- amorphous phase of InGaZnO4 (270 K/ps quench), O atom (bonded to 3 In; 3.74 Å from the defect) at an O vacancy with one H 3.6 Å away (charge -1; as H on metal; the missing O was bonded to 2 In and 1 Ga; the metals nearest to the vacant site are Zn at 1.5 Å, In at 1.9 Å, Zn at 2.1 Å, Zn at 2.6 Å and Ga at 3.0 Å): DFT (r2SCAN) (remark: such values missed their lab check; a learned potential made the glass; metals trap two of the electrons, and in HSE06 such forms are almost never as stable as charge +1; includes a lasting rearrangement of the glass) ¹⁷O C_Q 4.97 MHz, quadrupolar asymmetry parameter ηQ 0.45
- amorphous HfO2 on monolayer MoS2, Hf atom (bonded to 7 O at 2.06 to 2.27 Å; 3.0 Å from the defect's centre; 2.9 Å into the amorphous HfO2 from the interface) at interstitial H (charge +1; 5.4 Å into the amorphous HfO2 from the interface) in a stack: HSE06 on HSE06+D3(BJ) geometries (remark: one small model of the interface) IAO-derived net atomic charge q(Hf) in the ground state 1.52 e
- initially bare ZrN(100), after adsorbing 1.2 Br per nm², 0.84 nm² cell: r²SCAN+rVV10 average Bader charge, before surface modification, on surface Zr atoms that receive 1 added Br 2.00 e, post-modification mean Bader charge of surface Zr bound to 1 added Br 2.16 e, ⟨d(Zr–N)⟩ of the intact back bonds before modification for surface Zr bonded to 1 of the added Br atoms 2.267 Å, mean Zr–N back-bond length after modification, intact back bonds of surface Zr bonded to 1 added Br 2.303 Å
- wurtzite GaN (space group P63mc), B on Ga's site next to interstitial F, charge -1, C3v symmetry, local vibrational mode: the 7th highest of 7, in a phonon gap: DFT (r2SCAN) proportion of the vibrational mode's kinetic energy localised on the fluorine of the defect 0.34, proportion of the vibrational mode's kinetic energy localised on the boron of the defect 0.13, fractional contribution to the kinetic energy of the mode from one nitrogen atom located 2.16 Å from the defect fluorine 0.10, largest single-atom fractional contribution to the kinetic energy of the mode among 3 nearby nitrogen atoms 0.05, mode kinetic energy fraction on the 2nd-largest contributor of 3 nearby N atoms 0.04, fractional contribution to the kinetic energy of the mode from one nitrogen atom located 1.62 Å from the defect boron 0.04